| Compound | Space group | Case | Method | Total magnetic moment per atom [μ_B/atom] |
|---|---|---|---|---|
| Pt1 Se3 Te1 V1 | Cm | under biaxial strain of +1% in the (100) plane | r2SCAN+D3(BJ) | 0.17 |
| Co4 In3 Li1 | P4/mmm | - | DFT-PBEsol | 0.18 |
| Au1 Fe8 | Immm | magnetic moments reversed on every other (001) plane | DFT-HSE06 | 0.00 |
| Fe1 In1 N1 V2 | P4/mmm | - | PBEsol+SOC | 0.35 |